With r2SCAN+D3(BJ), we obtain for a 2D slab of scandium tantalate (space group P2/m, #10) (2 layers) an ionization potential of 8.33 eV.
With hybrid DFT (HSE06), we obtain for the (100) face of Ga<sub>3</sub>N<sub>2</sub>P (space group C2, #5) (5.1 Å film) an ionization potential of 6.18 eV.
With HISS, we obtain for the (100) surface of CaTl2Br4 (space group C2/m) (6.1 Å film) an ionization potential of 7.18 eV.
Calculations on the (010) face of Ba<sub>2</sub>Bi<sub>2</sub>O<sub>2</sub>Te<sub>3</sub> (space group C2/m, #12) (4.3 Å film) with hybrid DFT (HSE06) yield an ionization potential of 5.19 eV.
With DFT (r2SCAN), we obtain for the (001) face of Ba<sub>2</sub>N<sub>3</sub>Nb (space group C2/c, #15) (19.7 Å film) an ionization potential of 3.66 eV.
With DFT-PBEsol, we obtain for the (100) face of CuInMg<sub>2</sub>S<sub>4</sub> (space group I-42m, #121) (5.6 Å film) an ionization potential of 4.84 eV.
Calculations on the (100) surface of YAl3O6 (space group C2/c) (9.6 Å film) with TM yield an ionization potential of 4.99 eV.
With DFT-PBEsol, we obtain for the (110) face of H<sub>6</sub>K<sub>2</sub>Mn (space group Fm-3m, #225) (11.4 Å film) an ionization potential of 5.35 eV.
Calculations on the (11-20) surface of KGeO6I (space group P312) (10.1 Å film) with DFT (r2SCAN) yield an ionization potential of 6.99 eV.
With HSE03, we obtain for a 2D slab of At<sub>3</sub>Sb (space group R-3, #148) (3 layers) an ionization potential of 5.98 eV.
With rMGGAC, we obtain for the (11-20) face of CrFrSe<sub>2</sub> (space group R3m, #160) (7.7 Å film) (remark: doubtful) an ionization potential of 2.72 eV.
With r2SCAN+D3(BJ), we obtain for a 2D slab of AsSb<sub>3</sub>Se<sub>6</sub> (space group P2<sub>1</sub>/m, #11) (2 layers) an ionization potential of 5.04 eV.
Calculations on a 2D slab of I<sub>2</sub>S<sub>2</sub>Zr (space group P-1, #2) (3 layers) with rVV10 yield an ionization potential of 5.98 eV.
Calculations on the (100) surface of NaMg2AlSe4 (space group I-42m) (9.4 Å film) with SOGGA yield an ionization potential of 5.48 eV.
With DFT (LDA), we obtain for a sheet of Sn2Pt2SSe7 (space group Cm) (1 layer) (remark: doubtful) an ionization potential of 5.75 eV.
Calculations on the (110) face of Se<sub>8</sub>Sn<sub>2</sub>Zr<sub>3</sub> (space group C2/m, #12) (6.7 Å film) with DFT-PBEsol yield an ionization potential of 5.11 eV.
With DFT-PBEsol, we obtain for the (100) face of B<sub>4</sub>InSb<sub>5</sub> (space group Imm2, #44) (3.7 Å film) an ionization potential of 5.04 eV.
Calculations on the (11-20) face of potassium chromite (space group P6<sub>3</sub>/mmc, #194) (6.1 Å film) with DFT (r2SCAN) (remark: not the ground state) yield an ionization potential of 1.93 eV.
With HISS, we obtain for the (11-20) surface of PbTe (space group P63/mmc) (11.2 Å film) an ionization potential of 4.70 eV. When PbTe (Fm-3m) is measured, the ionisation energy is 5 eV (photoemission threshold).
With PBEsol+D3(BJ), we obtain for the (11-20) face of trigonal potassium hexahydridosilicate (10.6 Å film) an ionization potential of 3.71 eV.
Calculations on the (100) surface of CaHfS3 (space group Pnma) (3.5 Å film) with DFT-PBEsol yield an ionization potential of 5.21 eV.
With r2SCAN+D3(BJ)-ATM, we obtain for a sheet of Ga4SeS3 (space group C2/m) (1 layer) an ionization potential of 6.30 eV.
With PBEsol+D3, we obtain for the (010) surface of In3GaPAs3 (space group Cm) (6.3 Å film) an ionization potential of 5.02 eV.
With HSE12s, we obtain for a sheet of CdBr2 (space group R-3m) (3 layers) an ionization potential of 8.22 eV.